| crystal | space group | method | energy of mixing ΔE_mix (reference states: SiSn and SiGe, both in space group R-3m) [meV per atom] |
|---|---|---|---|
| Si2SnGe | P21/m | PET-MAD-S 1.6 (machine-learned potential) | 23.27 |